Calculations on the 2×1-reconstructed Si0.5Ge0.5(100) surface, one H per dimer atom, after 3.3 H per square nanometre are replaced by F (in-plane supercell area: 1.23 nm2) with rev-vdW-DF2//r2SCAN+rVV10 (remark: one random arrangement of the alloy; r2SCAN+rVV10 missed its lab check on level shifts) yield a shift of the vacuum level from the unmodified surface (against the potential deep in the slab) of 0.67 eV.

Calculations on rearranged OH-terminated amorphous Al2O3 with 1.8 OH/nm² replaced by Cl (in-plane supercell area: 1.11 nm2) with RPBE//r2SCAN+rVV10 (remark: a rebuilt layer, which a real surface needn't reach; one patch of a glass that a learned potential made) yield a shift of the vacuum level from the unmodified surface (against the potential deep in the slab) of 1.40 eV.

Calculations on H-terminated Si(110) (one H per top Si atom) with 4.8 H per nm² replaced by Cl (in-plane supercell area: 1.25 nm2) with RPBE//r2SCAN+rVV10 (remark: r2SCAN+rVV10 missed its lab check on level shifts) yield a shift of the vacuum level from the unmodified surface (against the potential deep in the slab) of 0.77 eV.

Calculations on pristine a-InGaZnO4 after adsorption of 3.4 H/nm² (in-plane supercell area: 1.16 nm2) with RPBE//r2SCAN+rVV10 (remark: a rebuilt layer, which a real surface needn't reach; one patch of a glass that a learned potential made) yield a shift of the vacuum level from the unmodified surface (against the potential deep in the slab) of -0.78 eV.

With r2SCAN+rVV10, we obtain for the initially bare anatase TiO2(101) surface at an adsorbed HF coverage of 1.7 nm⁻² (in-plane supercell area: 1.16 nm2) a shift of the vacuum level from the unmodified surface (against the potential deep in the slab) of 0.09 eV.

With RPBE//r2SCAN+rVV10, we obtain for hydroxylated m-HfO2 (001) surface, bridging OH density 7.6 nm⁻², following replacement of 1.9 OH nm⁻² by F (in-plane supercell area: 1.05 nm2) a shift of the vacuum level from the unmodified surface (against the potential deep in the slab) of 0.33 eV.

Calculations on hydroxylated bixbyite In2O3 (111) slab, 3.4 bridging OH per nm², 1.1 OH per nm² replaced by F (in-plane supercell area: 1.78 nm2) with HSE06//r2SCAN+rVV10 yield a shift of the vacuum level from the unmodified surface (against the potential deep in the slab) of 0.52 eV.

Calculations on the initially clean wurtzite ZnO(10-10) surface after adsorption of 0.7 HF molecules per nm² (in-plane supercell area: 1.34 nm2) with r2SCAN+rVV10 yield a shift of the vacuum level from the unmodified surface (against the potential deep in the slab) of 0.04 eV.

With HSE06//r2SCAN+rVV10, we obtain for AlN(10-10), with one OH on each top Al and one H on each top N, after adsorbing 2.2 HCl per nm² (in-plane supercell area: 0.93 nm2) (remark: a rebuilt layer, which a real surface needn't reach; the starting surface has a lower form) a shift of the vacuum level from the unmodified surface (against the potential deep in the slab) of 1.57 eV.

With RPBE//r2SCAN+rVV10, we obtain for HF-adsorbed hydroxylated hexagonal La2O3(0001) (5.0 HF nm⁻², rearranged OH termination) (in-plane supercell area: 1.20 nm2) (remark: a rebuilt layer, which a real surface needn't reach) a shift of the vacuum level from the unmodified surface (against the potential deep in the slab) of 0.71 eV.

Calculations on initially clean GaN(10-10) with 6.1 adsorbed HCl molecules per nm² (in-plane supercell area: 0.99 nm2) with rev-vdW-DF2//r2SCAN+rVV10 yield a shift of the vacuum level from the unmodified surface (against the potential deep in the slab) of 1.50 eV.

Calculations on initially bare Ge(100), with buckled dimers (p(2×2)), after adsorbing 1.6 HCl per nm² (1.28 nm² cell) with r2SCAN+rVV10 (remark: this method missed its lab check on level shifts) yield a shift of the vacuum level from the unmodified surface (against the potential deep in the slab) of 0.50 eV.